First-principles data

kamiokite (Fe2Mo3O8) / PBEsol / ΔEf -1.69 eV atom⁻¹
Li2In2GeSe6 (Cc, monoclinic) / PBEsol / ΔEf -0.67 eV atom⁻¹